Computed values

We ran DFT (PBEsol) on O diffusion along the Σ11 (113)[1-10] symmetric tilt grain boundary in fcc Ir (remark: the same calculation in r2SCAN missed its lab check) and found that its energy of substitutional O above the most favourable O configuration there is 0.00 eV and its excess energy of O on an interstitial site over the most favorable O configuration there is 0.51 eV.
When O diffusion along the coincidence interface of Ru(0001) with N-terminated WC-type TaN(0001) (lattices matched 16:13 by surface cells, in-plane rotation 13.9°, TaN lattice strained to fit by 2.2% and 2.2%) is calculated with r2SCAN meta-GGA (remark: this method missed its lab check; an idealized interface), the energy of substitutional O above the most favourable O configuration there is 0.00 eV and the excess energy of O on an interstitial site over the most favorable O configuration there is 1.33 eV.
We ran DFT (PBEsol) on O diffusion along the coincidence interface of W(110) with N-terminated TiN(111) (matched at 14:13 surface cells, rotated by 0.8°, TiN strained by 0.8% and -2.2%) (remark: the same calculation in r2SCAN missed its lab check; an idealized interface) and found that its energy of substitutional O above the most favourable O configuration there is 0.18 eV and its excess energy of O on an interstitial site over the most favorable O configuration there is 0.00 eV.
We ran r2SCAN meta-GGA on O diffusion along the Σ7 (321)[-111] symmetric tilt grain boundary in bcc Mo (remark: this method missed its lab check) and found that its energy of substitutional O above the most favourable O configuration there is 1.24 eV and its excess energy of O on an interstitial site over the most favorable O configuration there is 0.00 eV.